Within r²SCAN, a Ga atom (bonded to 4 O; 3.62 Å from the defect) at an O vacancy holding two H (charge +2; as one H on metal and a hydroxyl; the missing O was bonded to 3 Ga; nearest metals Ga at 1.8 Å, Ga at 1.8 Å, Ga at 2.6 Å, Ga at 3.1 Å and Ga at 3.5 Å) in Ga2O3 in the amorphous phase (remark: such values missed their lab check; a learned potential made the glass) is found to have a C_Q (e²qQ/h) of ⁷¹Ga of -13.5 MHz and a ηQ of 0.77.
Within HSE06 on r²SCAN geometries, a Ga atom (bonded to 4 O; 3.74 Å from the defect) at an O vacancy holding two H (charge 0; as two H on metals; the missing O was bonded to 3 In and 1 Zn; nearest metals Zn at 1.9 Å, In at 2.2 Å, In at 2.2 Å, In at 2.3 Å and Ga at 3.1 Å) in a-InGaZnO4 (cooling rate 3 K/ps) (remark: such values missed their lab check; a learned potential made the glass) is found to have a C_Q (e²qQ/h) of ⁷¹Ga of 15.1 MHz.
Within r²SCAN, a Ga atom (with a share of the trapped electrons; neighbours O at 1.94, 1.94 and 2.23 Å; H at 1.76 Å; nearest metal Ga at 2.50 Å; 1.74 Å from the defect) at an O vacancy holding one H (charge -1; as H on metal; the missing O was bonded to 2 Ga and 2 Zn; nearest metals Ga at 1.1 Å, Ga at 1.7 Å, Zn at 2.5 Å, Ga at 3.2 Å and Zn at 3.4 Å) in amorphous oxide of Ga and Zn in the atomic ratio 2:1 (remark: such values missed their lab check; a learned potential made the glass; metals trap two of the electrons, and in HSE06 such forms are almost never as stable as charge +1; includes a lasting rearrangement of the glass; the sign means little, as η is near 1) is found to have a C_Q (e²qQ/h) of ⁷¹Ga of -17.5 MHz and a ηQ of 0.91.
Within LAK on r²SCAN geometries, a Ga atom (bonded to 4 O; 3.75 Å from the defect) at interstitial H (charge -1; as a hydroxyl; nearest metals In at 2.7 Å, In at 2.8 Å, In at 2.8 Å, Ga at 2.9 Å and Zn at 3.3 Å) in amorphous In-Ga-Zn oxide (In:Ga:Zn = 3:1:2) (remark: such values missed their lab check; a learned potential made the glass; it may ionize in a larger cell; metals trap two of the electrons, and in HSE06 such forms are almost never as stable as charge +1) is found to have a C_Q (e²qQ/h) of ⁷¹Ga of 12.4 MHz.
Within r²SCAN, a Ga atom (bonded to 5 O; 3.28 Å from the defect) at interstitial H (charge -1; as a hydroxyl; nearest metals In at 2.7 Å, In at 2.7 Å, In at 2.7 Å, Ga at 2.8 Å and In at 3.2 Å) in amorphous In-Ga oxide (In:Ga = 3:1) (remark: such values missed their lab check; a learned potential made the glass; metals trap two of the electrons, and in HSE06 such forms are almost never as stable as charge +1; includes a lasting rearrangement of the glass) is found to have a C_Q (e²qQ/h) of ⁷¹Ga of -19.5 MHz and a ηQ of 0.53.
A Ga atom (bonded to 4 O; 2.00 Å from the defect) at an O vacancy (charge +2; the missing O was bonded to 3 Ga; nearest metals Ga at 2.0 Å, Ga at 2.1 Å, Ga at 2.2 Å, Ga at 2.9 Å and Ga at 3.5 Å) in amorphous In-Ga-Zn oxide (In:Ga:Zn = 1:4:1) was studied in r²SCAN (remark: such values missed their lab check; a learned potential made the glass; includes a lasting rearrangement of the glass), where its C_Q (e²qQ/h) of ⁷¹Ga equals 25.5 MHz and its ηQ equals 0.67.
Within LAK on r²SCAN geometries, a Ga atom (bonded to 5 O; 3.30 Å from the defect) at interstitial H (charge -1; as H on metal; nearest metals In at 1.8 Å, Ga at 2.1 Å, In at 2.3 Å, Ga at 3.3 Å and In at 3.4 Å) in amorphous oxide of In and Ga in the atomic ratio 1:1 (remark: such values missed their lab check; a learned potential made the glass; usually not the lowest form at this charge) is found to have a C_Q (e²qQ/h) of ⁷¹Ga of 17.1 MHz.
Within r²SCAN with semicore states, a Ga atom (bonded to 4 O at 1.81 to 1.90 Å) in amorphous In-Ga-Zn oxide (In:Ga:Zn = 2:2:1) (defect-free, quenched sample 5) (remark: such values missed their lab check; a learned potential made the glass; the sign means little, as η is near 1) is found to have a C_Q (e²qQ/h) of ⁷¹Ga of 23.6 MHz.
A Ga atom (bonded to 4 O; 3.24 Å from the defect) at interstitial H (charge +1; as a hydroxyl; nearest metals Ga at 2.3 Å, Zn at 2.4 Å, Zn at 2.7 Å, Zn at 2.7 Å and Ga at 3.2 Å) in amorphous phase of In-Ga-Zn-O with 1:3:2 cation stoichiometry was studied in LAK on r²SCAN geometries (remark: such values missed their lab check; a learned potential made the glass), where its C_Q (e²qQ/h) of ⁷¹Ga equals 31.9 MHz.
Within HSE06 on r²SCAN geometries, a Ga atom (neighbours O at 1.80, 1.89 and 1.89 Å; H at 1.60 Å; nearest metal Zn at 3.04 Å; 1.6 Å from the defect) at an O vacancy holding two H (charge +2; as one H on metal and a hydroxyl; the missing O was bonded to 1 Ga and 3 Zn; nearest metals Ga at 1.7 Å, Zn at 2.0 Å, Zn at 2.1 Å, Zn at 2.4 Å and Ga at 3.3 Å) in amorphous phase of In-Ga-Zn-O with 1:3:6 cation stoichiometry (remark: such values missed their lab check; a learned potential made the glass; includes a lasting rearrangement of the glass) is found to have a C_Q (e²qQ/h) of ⁷¹Ga of -20.3 MHz and a ηQ of 0.37.
Within r²SCAN, a Ga atom (bonded to 4 O; 3.52 Å from the defect) at an O vacancy holding two H (charge +2; as one H on metal and a hydroxyl; the missing O was bonded to 1 In and 2 Zn; nearest metals Zn at 1.9 Å, In at 2.2 Å, Zn at 2.4 Å, In at 3.1 Å and Zn at 3.6 Å) in amorphous phase of In-Ga-Zn-O with 2:1:3 cation stoichiometry (remark: such values missed their lab check; a learned potential made the glass) is found to have a C_Q (e²qQ/h) of ⁷¹Ga of 12.6 MHz and a ηQ of 0.64.
Within HSE06 on r²SCAN geometries, a Ga atom (bonded to 5 O; to 4 O without the defect; 2.39 Å from the defect) at an O vacancy (charge +2; the missing O was bonded to 2 In and 1 Ga; nearest metals In at 2.3 Å, In at 2.3 Å, Ga at 2.4 Å, Zn at 2.6 Å and Zn at 3.4 Å) in amorphous phase of In-Ga-Zn-O with 4:2:3 cation stoichiometry (remark: such values missed their lab check; a learned potential made the glass) is found to have a C_Q (e²qQ/h) of ⁷¹Ga of 31.9 MHz.
Within HSE06 on r²SCAN geometries, a Ga atom (with a share of the trapped electrons; neighbours O at 1.81, 1.84, 1.85 and 1.85 Å; nearest metal Ga at 2.80 Å; 2.34 Å from the defect) at an O vacancy (charge 0; the missing O was bonded to 2 Ga and 2 Zn; nearest metals Zn at 1.6 Å, Ga at 1.6 Å, Zn at 2.2 Å, Ga at 2.3 Å and Ga at 3.2 Å) in amorphous oxide of Ga and Zn in the atomic ratio 5:1 (remark: such values missed their lab check; a learned potential made the glass) is found to have a C_Q (e²qQ/h) of ⁷¹Ga of 28.8 MHz and a ηQ of 0.48.
Within r²SCAN with semicore states, a Ga atom (bonded to 6 O at 1.92 to 2.32 Å) in amorphous In-Ga oxide (In:Ga = 1:5) (defect-free, quenched sample 2) (remark: such values missed their lab check; a learned potential made the glass) is found to have a C_Q (e²qQ/h) of ⁷¹Ga of -10.0 MHz.
A Ga atom (bonded to 4 O at 1.82 to 1.86 Å) in amorphous phase of In-Ga-Zn-O with 1:1:2 cation stoichiometry (defect-free, melt-quenched sample 5) was studied in HSE06 on r²SCAN geometries (remark: such values missed their lab check; a learned potential made the glass), where its C_Q (e²qQ/h) of ⁷¹Ga equals 10.6 MHz.
A Ga atom (bonded to 4 O at 1.80 to 1.91 Å) (the higher in coupling of 2 such) in amorphous phase of In-Ga-Zn-O with 2:1:1 cation stoichiometry (defect-free, melt-quenched sample 1) was studied in r²SCAN (remark: such values missed their lab check; a learned potential made the glass), where its C_Q (e²qQ/h) of ⁷¹Ga equals 18.9 MHz and its ηQ equals 0.22.